According to DFT-r2SCAN, Si at the (11-21)[1-100] symmetric tilt grain boundary in hcp Ru (1.19 solute atoms per nm²) (remark: this method missed its lab check) has a segregation energy at the most favorable segregation site, referenced to the lowest-energy bulk Ru site (negative means segregation is favorable) of -0.76 eV.